Computed values

Nb3Ru5B2 (P4/mbm), Cl substituting for B, 1 in 8 / DFT-r2SCAN / ΔE_sub: 5.50 eV
MgZr₁₂Al₃ (P4/mmm), Ge_Al center (site 1 of 2), substitution level 1/6 / DFT-PBEsol / ΔE_sub: -0.39 eV
B2NP (Pmn21), (100) surface, 4.3 Å film / MS0 / conduction band minimum below the vacuum level: 4.88 eV
BaCaSnAs₂ (Cmc2₁) / MACE-MPA-0 (machine-learned potential) / E_f: -0.87 eV atom⁻¹
CrMnFeNi₅ (Immm) / PET-OMat-S (machine-learned potential) / compression modulus: 178 GPa
Hf₂Zr₂VN₅ (R3̄m), O_N center (next to 3 Hf and 3 Zr), substitution level 1/20 / HISS / M_tot per cell: 10.07 Bohr magnetons / maximum atom-resolved spin moment: 2.233 Bohr magnetons
Hf₂Zr₂C₃(001) slab (P1̄), 11.2 Å thin film / DFT-PBEsol / electron work function: 3.06 eV
Ca₅CoO₆ (C2/m), Hᵢ (q = 0) center, 36 atoms/cell / HISS (remark: doubtful) / computed largest energy gap near the Fermi level: 3.330 eV